DFT results

[r2SCAN meta-GGA] W4CoB4 (C2/m): calculated band gap = 0.0 eV
[DD-r²SCANH with spin-orbit coupling] monoclinic Al6ZnOs4Si (P2, No. 3): calculated band gap = 0.8 eV
[HSE06 hybrid DFT] triclinic In15HgO24 (P1, No. 1): calculated band gap = 1.5 eV
[DD-r²SCANH with spin-orbit coupling] tetragonal AlZnAsTe (P-421m, No. 113): calculated band gap = 2.5 eV
[DFT (PBEsol)] orthorhombic AlCoNb (Cmcm, No. 63): formation energy = -0.4 eV/atom
[r2SCAN meta-GGA] CsB4O6 (R-3c): volume = 13 Å³/atom
[r2SCAN meta-GGA] tetragonal VNb3O10 (P-4, No. 81): formation energy = -2.8 eV/atom
[r2SCAN meta-GGA] monoclinic CrVTi4C6 (P2/m, No. 10): volume = 10 Å³/atom
[r2SCAN meta-GGA] MgSiO3 post-perovskite (Cmcm): magnetic moment = 0.0 μB/atom
[r²SCAN+rVV10] monoclinic InAgSeS (C2, No. 5): volume = 26 Å³/atom
[HSE06 hybrid DFT] tetragonal AlAsO4 (P-421m, No. 113): calculated band gap = 3.5 eV
[r²SCAN+U] orthorhombic CrCoO4 (Cmcm, No. 63): magnetic moment = 0.0 μB/atom
[r²SCAN+U, with Tm³⁺ and U = 8 eV] trigonal Cu3TmI3Cl3 (P-31m, No. 162), U: 8, valence: 3: position of the highest filled 4f level by r2SCAN+U = -8.7 eV, position of the lowest empty 4f level by r2SCAN+U = 0.80 eV
[r2SCAN meta-GGA] orthorhombic Mo2Nb3RbO14(501) surface (Imm2, No. 44) (remark: may be polar): surface energy = 0.8 J/m2
[r2SCAN meta-GGA] Ca9As2S6 (P-31m): magnetic moment = 0.0 μB/atom
[Slack's formula on r²SCAN's elastic constants] rhombohedral Pd7Zn6PbF42 (R-3, No. 148): lattice thermal conductivity at 300 K by Slack's formula = 0.9 W/(m K)
[r2SCAN meta-GGA] tetragonal Au3CuTi4 (P4mm, No. 99), neutral Cu monovacancy (V(Cu)): change of the net moment by a vacancy = 0.00 μB
[HSE06 hybrid DFT] rhombohedral IrMg3O6 (R-3, No. 148): calculated band gap = 1.9 eV
[r²SCAN+rVV10] monoclinic K2NH2(10-1) surface (C2, No. 5): surface energy = 0.1 J/m2
[r²SCAN+rVV10] tetragonal ThY6CaON7 (P4/mmm, No. 123): bulk modulus = 167 GPa
[r2SCAN meta-GGA] tetragonal Mg2Sc2La3SrGe4H3 (P4/nmm, No. 129): magnetic moment = 0.0 μB/atom
[r²SCAN+rVV10] chalcostibite CuSbS2 (Pnma), (010) surface: surface energy = 0.4 J/m2
[G0W0 with spin-orbit coupling] monoclinic NbTaO5 (C2, No. 5): calculated band gap = 4.5 eV
[r²SCAN+rVV10] monoclinic RhCd14Na3Te16 (C2, No. 5): largest atomic moment = 1.27 μB, magnetisation = 0.00 T, lead of parallel spins over the best other order = -2 meV per magnetic atom
[r2SCAN meta-GGA] trigonal Hf2GeAsS4(0001) surface (P-3m1, No. 164): ionization potential = 5.5 eV
[r2SCAN meta-GGA] tetragonal Rh2DyB2 (I4/mmm, No. 139): shear modulus = 100 GPa, Young's modulus = 239 GPa
[r²SCAN+rVV10] orthorhombic CdP2: density = 4.18 g/cm³, energy above competing phases = -28 meV/atom, cohesive energy = 2.98 eV/atom [experimental value: density 4.19 g/cm³ (α, single crystal, directly measured density)]
[HSE06 hybrid DFT] orthorhombic YLaO3 (Pnma, No. 62): calculated band gap = 6.3 eV
[r2SCAN meta-GGA] tetragonal VPdCuO6 (P42nm, No. 102), neutral O monovacancy (v(O)): change of the net moment by a vacancy = 0.00 μB
[rev-vdW-DF2] tetragonal Nb3Se2 (I4/mmm, No. 139): density = 7.45 g/cm³, energy above competing phases = 23 meV/atom, states at Fermi level = 0.40 per eV per atom
[r2SCAN meta-GGA] Co3IrSi8 (Pm-3m), (221) surface, no spin: surface energy = 1.7 J/m2
[r2SCAN meta-GGA] orthorhombic SrPoO3(011) surface (P212121, No. 19): surface energy = 0.6 J/m2